DFT results

optPBE-vdW gives neutral H at an interstitial site (H(i)) in Ba2Sr7 (P-31m) (27-atom supercell) (remark: doubtful) a net spin moment of the cell of 0.035 μB and a largest spin moment on one atom of 0.011 μB.